Ni3GaC [Pm-3m]; DFT-HSE06; average volume per atom 10.4 A^3/atom